Simulation summary

r2SCAN meta-GGA predicts that Cr2Co21B6 (Fm-3m) (remark: metallic, and in good metals electrons carry most of the heat) has a bulk over shear modulus of 2.24, a longitudinal sound speed of 6.38 km/s, a transverse sound speed of 3.38 km/s, a mean sound speed of 3.77 km/s, a Debye temperature of 527 K and a minimum lattice thermal conductivity of 1.6 W/(m K).
r2SCAN meta-GGA gives Ca₂CoRhSn₄ (Amm2) (remark: metallic, and in good metals electrons carry most of the heat) a bulk over shear modulus of 1.64, a longitudinal sound speed of 4.13 km/s, a transverse sound speed of 2.39 km/s, a mean sound speed of 2.66 km/s, a Debye temperature of 283 K and a minimum lattice thermal conductivity of 0.64 W/(m K).
r2SCAN meta-GGA gives PdZn3 (Pmmn) (remark: metallic, and in good metals electrons carry most of the heat) a bulk over shear modulus of 3.01, a longitudinal sound speed of 4.55 km/s, a transverse sound speed of 2.18 km/s, a mean sound speed of 2.46 km/s, a Debye temperature of 304 K and a minimum lattice thermal conductivity of 0.86 W/(m K).
r²SCAN+U predicts that FeLa₂LiO₆ (R3̄) has a bulk over shear modulus of 1.96, a longitudinal sound speed of 5.79 km/s, a transverse sound speed of 3.19 km/s, a mean sound speed of 3.55 km/s, a Debye temperature of 472 K and a minimum lattice thermal conductivity of 1.3 W/(m K).
r2SCAN meta-GGA predicts that IrSc₂Si₂ (P4/mbm) (remark: metallic, and in good metals electrons carry most of the heat) has a bulk over shear modulus of 2.38, a longitudinal sound speed of 5.89 km/s, a transverse sound speed of 3.05 km/s, a mean sound speed of 3.42 km/s, a Debye temperature of 400 K and a minimum lattice thermal conductivity of 1.0 W/(m K).
r²SCAN+rVV10 gives Ba₂OSe₃Zr (Immm) a bulk over shear modulus of 2.15, a longitudinal sound speed of 4.44 km/s, a transverse sound speed of 2.38 km/s, a mean sound speed of 2.66 km/s, a Debye temperature of 265 K and a minimum lattice thermal conductivity of 0.57 W/(m K).
r²SCAN+rVV10 gives C₁₈H₁₀Ca₂CuO₁₄ (P1̄) a bulk over shear modulus of 1.59, a longitudinal sound speed of 5.06 km/s, a transverse sound speed of 2.96 km/s, a mean sound speed of 3.28 km/s, a Debye temperature of 452 K and a minimum lattice thermal conductivity of 1.3 W/(m K).
r2SCAN meta-GGA predicts that CGd₂N₂O₂ (P3̄m1) has a bulk over shear modulus of 4.65, a longitudinal sound speed of 5.02 km/s, a transverse sound speed of 2.05 km/s, a mean sound speed of 2.32 km/s, a Debye temperature of 284 K and a minimum lattice thermal conductivity of 0.85 W/(m K).